An ordered alloy with yttrium at a site fraction x = 1/2 on the aluminum sublattice of aluminium nitride in #186 (wurtzite, charge-neutral AlYN2 supercell, space group P3m1, Y occupying entire (0001) planes) was studied in GGA-PBEsol, where its average lattice constant a (per host unit cell) equals 3.461 Å and its average c-axis length normalized to the host unit cell equals 5.435 Å.
Within LC-ωPBE-D3(BJ)/SMD//B3LYP-D4, the aqueous cleavage of the Si-O bond of SiF3-OSiH3 (a cluster model of SiO2) by two HF (3 further explicit waters, etchant at 1 mol/L, its parts already together, associative path) (remark: this method missed its lab check) is found to have a G_rel of the product complex (25 °C, reference: infinitely separated reactants) of 5.1 kJ/mol.
Within CCSD(T)//ωB97X-D3(BJ), the gas-phase dissociative ionization e⁻ + BuPO3H2 → nBu + PO(OH)2⁺ + 2 e⁻ (parent molecule: butylphosphonic acid) (remark: not checked against measurements) is found to have a thermodynamic energy threshold E_thr at 0 K of 12.01 eV.
The etch step (*Ge)2(*GeF)SiF + HF(g) → (*Ge)2SiF2 + *GeHF (HF breaking the Si-Ge dimer bond) on Si0.5Ge0.5(100)-(2×1), with one F on each dimer atom (at a site where one Si atom starts bonded to F at 1.59, Ge at 2.38, Ge at 2.39, Ge at 2.46 Å, 1.22 nm² cell) was studied in RPBE//r2SCAN+rVV10 (remark: not checked against measurements; one random arrangement of the alloy), where its reactant adsorption energy before reaction (negative means binding) equals 0.00 eV and its ΔE from the separated reactants to the product equals -0.92 eV.
Within HSE06 ΔSCF on r2SCAN+rVV10 geometries, a Cl atom (bonded to Hf of the surface; accepting an H bond from O) of reacted HCl (split into Cl (on Hf) and H (on O)) on clean m-HfO2(001) (surface coverage 0.95 nm⁻²) (remark: not checked against measurements; the surface is metastable, as it has a lower form; other products may be lower) is found to have a Cl 2p3/2 XPS chemical shift referenced to the Cl atom bonded to H in the free HCl molecule of -2.94 eV.
Within rev-vdW-DF2 on r2SCAN+rVV10 geometries, the reaction Si-N + H2O → Si-OH + H-N of one molecule with one Si-N bond in amorphous Hf2Si2O5N2 (at one 1.69 Å bond picked for a low transition state, with the attacked Si bonded to 3 O and 1 N, and the leaving N to 1 Si and 3 Hf at angles of 95°, 97° and 138° to the bond) (remark: not checked against measurements; a learned potential made the glass; other bonds change too; the search is unsure in glasses with a metal) is found to have an insertion energy of the intact molecule from the gas phase to a site beside the bond in the empty glass of -0.60 eV.
A Zn atom (neighbours O at 1.85, 1.90 and 1.91 Å; nearest metal Zn at 2.97 Å; 2.32 Å from the defect) at an O vacancy (charge +2; the missing O was bonded to 1 In, 2 Ga and 1 Zn; nearest metals Zn at 2.3 Å, In at 2.6 Å, Ga at 2.8 Å, Ga at 2.9 Å and Ga at 3.1 Å) in a-In–Ga–Zn–O with cation ratio In:Ga:Zn = 1:3:6 was studied in HSE06 ΔSCF on r2SCAN geometries (remark: not checked against measurements; a learned potential made the glass; without the cell's charged background, about 0.2 eV higher per unit of positive charge), where its Zn 2p XPS binding energy shift vs. the mean over Zn atoms in the defect-free film equals 0.88 eV.
Within r2SCAN-D4//ωB97X-D3(BJ), the gas-phase ion-pair formation e⁻ + InCl2(OMe) → InCl(OMe)⁺ + Cl⁻ + e⁻ (remark: not checked against measurements) is found to have a thermodynamic energy threshold E_thr at 0 K of 7.92 eV.
Within r²SCAN, an oxygen vacancy neighboring a carbon-on-aluminum substitution (VO–CAl) in alpha-aluminium oxide (charge +3, atom: C with 3 O at 1.29 to 1.30 Å, part of the defect) is found to have a ground-state partial charge on carbon from Bader analysis of 2.32 e.
A Mo atom (in MoO2; bonded to 2 O, and to 3 W of the surface) of the adsorbed product of the step MoO2Cl* → MoO2* + Cl* (earlier: MoO2Cl2 dissociates at its bond to Cl) on bare W(110) (coverage 0.88 per nm²) was studied in RPBE ΔSCF on r2SCAN+rVV10 geometries (remark: its lab check passed, but had no case like this; its calibration, in a metal, may not carry over; the product may have lower forms; less sure for a transition metal in a compound), where its EB(Mo 3d5/2) (EF = 0, calibrated to one experimental line) equals 227.31 eV.
Within optB88-vdW//r2SCAN+rVV10, the reaction Si-H* + HfI4 → Si-I* + HfHI3 on dimerized Si(100)-(2×1) surface saturated with one H atom per dimer atom (simulation cell cross-section 1.18 nm²) (remark: r2SCAN+rVV10 missed its lab check on barriers) is found to have an Ea from the adsorbed state of 1.03 eV and an ETS relative to the separated reactants of 0.39 eV.
Within ωB97M-V//PBE0-D3(BJ), the gas-phase reaction GaMe2(NHtBu) → GaMe2 + NHtBu (remark: not checked against measurements) is found to have a DH_298 (bond dissociation enthalpy) of 360.7 kJ/mol, a G(products) − G(reactants) at 298 K and 1 bar of 303 kJ/mol, a G(products) − G(reactants) at 500 K and 1 bar of 263 kJ/mol and a G(products) − G(reactants) at 700 K and 1 bar of 223 kJ/mol.
the aqueous cleavage of the Ge-F bond of Ge(OH)3-F by H2O2 (keeping its O-O bond) (3 further explicit waters, etchant at 1 mol/L, associative path) was studied in ωB97M-V/C-PCM//B3LYP-D4 (remark: this method missed its lab check; the change with temperature is unreliable), where its log10 of the reaction rate per bond in 1/s from the Eyring equation at 80 °C with 1 M etchant equals 4.1.
Within ωB97M-V//ωB97X-D3(BJ), SiH3N(CH3)2 + N2H4 → SiH3NHNH2 + HN(CH3)2 (gas-phase protonolysis) is found to have a reaction enthalpy ΔHr (298 K) of 1.4 kJ/mol, a ΔrG(100 °C, 1 bar) of -1.9 kJ/mol, a ΔrG(200 °C, 1 bar) of -3.0 kJ/mol, a ΔrG(300 °C, 1 bar) of -4.1 kJ/mol and a ΔrG(400 °C, 1 bar) of -5.3 kJ/mol.
pseudomorphic Pt on Au(111) (1 monolayer) was studied in r2SCAN+rVV10, where its work function equals 5.87 eV, its shortest distance between the first layer and substrate Au atoms equals 2.82 Å, its atoms-in-molecules (AIM) charge per atom of the first layer equals -0.08 e, its abs(μ_spin) per atom (Hirshfeld, top layer) equals 0.00 μB and its d-band centre of the outermost atomic layer, referenced to the Fermi energy equals -1.82 eV.
Within r2SCAN + Boltzmann transport with a constant relaxation time, CaAuBi in F-43m (r2SCAN structure) (remark: this method missed its lab check on Hall coefficients for a constant mean free path; without dispersion, so weakly bound layers or chains may lie too far apart) is found to have a low-field ordinary Hall constant at 295 K (positive if hole-like) of -52.4 ×10⁻¹⁰ m³/C.
Within r²SCAN, an extra Al atom in PSG with P:Si = 1:8 (in the +1 charge state, mean over the most stable site of each cell) (remark: the glass is a bond-switching model) is found to have a net Bader charge of Al of 2.60 e and a spin moment of the whole cell (N↑ − N↓) of 0 μB.
atomic Ni adsorbed on Ni/Si-terminated NiSi(111) precovered with 13.0 Si per nm² (1.16 nm² cell) was studied in rev-vdW-DF2, where its net atoms-in-molecules (AIM) charge of the adsorbate equals -0.39 e, its adsorption-induced work function shift Δφ equals 0.12 eV and its largest harmonic frequency of the adsorbed species equals 219 cm^-1.
W at the Rh Σ3 (111)[1-10] symmetric tilt GB (fcc) (one segregated atom for every 0.75 nm² of boundary) was studied in RPBE (remark: the same calculation in r2SCAN missed its lab check), where its solute binding energy at the most stable site relative to a substitutional site in bulk Rh, negative if bound equals -0.05 eV.
Within r2SCAN-D4//ωB97X-D3(BJ), the gas-phase dissociative ionization e⁻ + InHMeCl → InHMe + Cl⁺ + 2 e⁻ (remark: not checked against measurements) is found to have a thermodynamic energy threshold E_thr at 0 K of 17.26 eV.
Within PBEsol ΔSCF on HSE06 geometries, an O atom (bonded to 2 Si at 1.59 to 1.62 Å with an angle of 128°; 2.4 Å into the amorphous SiO2 from the Si/SiO2 interface at the channel's upper face) in a stack of Al2O3/SiO2 gate stack on Si(001) (remark: atoms' shifts narrowly missed their lab check; one small model of the interface) is found to have a ΔEB(O 1s) relative to the average inside the amorphous SiO2 on the upper channel face of -0.21 eV, an initial-state component of the O 1s binding-energy shift, referenced to the average peak position inside the a-SiO2 on the channel's top surface of -0.18 eV and a core-hole relaxation part of the O 1s chemical shift with respect to the interior average of the amorphous SiO2 on the channel's upper surface of -0.03 eV.
Within r²SCAN, the Σ7 (41-50) twin boundary in WC-type WC is found to have a minimum C–C separation of 1.47 Å, a minimum C-W distance of 2.13 Å and a minimum W–W separation of 2.41 Å.
Within scalar-relativistic PBE0, a pair of neutral Rb and Ag atoms in vacuum (lowest-energy electronic solution found, head-on encounter, energy as ECM) (remark: not checked against measurements) is found to have a distance of closest approach r0 at E = 1 eV of 2.154 Å, a distance of closest approach r0 at E = 3 eV of 1.976 Å, a distance of closest approach r0 at E = 10 eV of 1.707 Å, a distance of closest approach r0 at E = 30 eV of 1.441 Å, a distance of closest approach r0 at E = 100 eV of 1.153 Å and a distance of closest approach r0 at E = 300 eV of 0.915 Å.
Within PBEsol on HSE06 geometries, the mean line of the regular N atoms inside the amorphous Si3N4 in a stack of Si3N4/Si(111) (remark: one small model of the interface) is found to have a std. dev. over atoms of the initial-state N 1s BE shift of 0.43 eV.